First-principles data

According to r2SCAN+rVV10, a surface N atom (bonded to 2 H and Hf, and to O of the adsorbate; donating an H bond to O; 0.8 Å above the adsorbate-free surface's top heavy atom) beside intact adsorbed O3 on aminated monoclinic HfO2(001), with 3.8 bridging NH2 and 3.8 bridging OH per nm² (coverage 0.95 per nm²) (remark: the surface is metastable, as it has a lower form; at best metastable, as a reacted form is lower; a bond of the surface opens) has a bond length N-H of 1.02 Å, a bond length N-Hf of 2.44 Å, a bond length N-O (to the adsorbate) of 1.44 Å and a hydrogen-bond length from H to its acceptor (donated to O) of 2.12 Å.
According to r2SCAN, an O atom (bonded to 3 Ga; 2.85 Å from the defect) at an O vacancy (charge 0; the missing O was bonded to 3 Ga; nearest metals Ga at 1.6 Å, Ga at 1.8 Å, Ga at 2.1 Å, Ga at 3.1 Å and Ga at 3.3 Å) in amorphous Ga2O3 (remark: such values missed their lab check; a learned potential made the glass) has a quadrupole coupling C_Q of ¹⁷O of 4.37 MHz and a field-gradient asymmetry η of 0.71.
At the PBEsol level, Gd-doped monoclinic HfO₂ (P21/c) with Gd on 6.25% of cation sites and charge-compensating vacancies on 1.56% of O sites (clamped to the polar phase's (001) plane at -3% biaxial strain, in its own lowest orientation, one quasi-random Hf30Gd2O63 cell) (remark: not checked against measurements) shows an energy relative to the polar Pca21 film of -27.8 meV per formula unit.
According to r2SCAN+rVV10, the reaction Al-O + CH3OH → Al-OCH3 + H-O of one molecule with one Al-O bond in glassy LaAlO₃ (lowest found in a search over such bonds) (remark: this method missed its lab check on reaction energies; a learned potential made the glass; the search is unsure in glasses with a metal; the attacked bond doesn't fully break) has a reaction energy (from the free gas and the empty glass, negative if favourable) of -0.63 eV.
At the r2SCAN-D4//ωB97X-D3(BJ) level, the gas-phase ion-pair formation e⁻ + La(NH2)(OEt)2 → La(NH2)(OEt)⁺ + OEt⁻ + e⁻ (remark: not checked against measurements) shows a thermochemical threshold energy at 0 K of 7.65 eV.
At the r2SCAN level, an O atom (bonded to 3 In; 3.00 Å from the defect) at an O vacancy with one H 3.6 Å away (charge -1; as H on metal; the missing O was bonded to 2 In and 1 Zn; the metals nearest to the vacant site are In at 1.6 Å, In at 2.1 Å, In at 2.2 Å, Zn at 2.6 Å and Zn at 3.1 Å) in amorphous InGaZnO_x (In/Ga/Zn molar ratio 3/1/1) (remark: such values missed their lab check; a learned potential made the glass; it may ionize in a larger cell; metals trap two of the electrons, and in HSE06 such forms are almost never as stable as charge +1) shows a quadrupole coupling C_Q of ¹⁷O of -3.71 MHz and a field-gradient asymmetry η of 0.53.
According to r2SCAN with semicore states, an O atom (bonded to 1 In and 2 Ga at 1.85 to 2.24 Å) in amorphous In-Ga oxide (In:Ga = 1:1) (defect-free, quenched sample 6) (remark: such values missed their lab check; a learned potential made the glass) has a quadrupole coupling C_Q of ¹⁷O of -4.50 MHz.
According to PBEsol on r2SCAN geometries, dissolved Os in CuAl₂ (I4/mcm, no. 140) (rich limits set by the pure elements or spontaneous vacancies, ignoring other compounds) (remark: the same calculation in r2SCAN missed its lab check) has an equilibrium activation energy of diffusion by Al vacancies, from its most stable site (Cu-rich) of 3.00 eV and an equilibrium activation energy of diffusion by Al vacancies, from its most stable site (Al-rich) of 4.04 eV.
According to optB88-vdW on rev-vdW-DF2 geometries, an ordered monolayer of the phosphonic acid C12H27O3P (R-PO(OH)2 → RPO3H* + ½ H2, R = dodecyl) on bare (111)-oriented rhodium surface (remark: this kind of calculation missed its lab check) has a packing density with the lowest energy per molecule (out of 3.22, 4.02 and 4.6) of 4.60 molecules/nm².
At the r2SCAN level, interstitial Mn in HfZrO4 (P-1) (an ordered alloy) (remark: a lower state may be missing) shows a local moment on the Mn atom (charge +4, in its PAW sphere) of 2.67 μB, a local moment on the Mn atom (charge +3, in its PAW sphere) of 3.52 μB, a local moment on the Mn atom (charge +2, in its PAW sphere) of 2.83 μB, a local moment on the Mn atom (charge 0, in its PAW sphere) of 2.90 μB, a local moment on the Mn atom (charge -1, in its PAW sphere) of 2.59 μB and a local moment on the Mn atom (charge -2, in its PAW sphere) of 1.75 μB.
At the PBE0-D3(BJ)//ωB97X-D3(BJ) level, the gas-phase dissociative ionization e⁻ + Hf(SiCl3)(NMe2)3 → Hf(SiCl3)(NMe2)2⁺ (rearranged) + NMe2 + 2 e⁻ (remark: not checked against measurements) shows a thermochemical threshold energy at 0 K of 9.39 eV.
According to PBE0-D3(BJ) on r2SCAN+rVV10 geometries, the reaction Zn-O + HF → Zn-F + H-O of one molecule with one Zn-O bond in glassy Zn₂SiO₄ (at one 2.09 Å bond picked as typical, with the attacked Zn bonded to 4 O, and the leaving O to 1 Si and 3 Zn at angles of 89°, 104° and 121° to the bond) (remark: the same calculation in r2SCAN+rVV10 missed its lab check on reaction energies; a learned potential made the glass; other bonds change too; the search is unsure in glasses with a metal; the molecule falls apart with no barrier) has a reaction energy (from the free gas and the empty glass, negative if favourable) of 0.51 eV.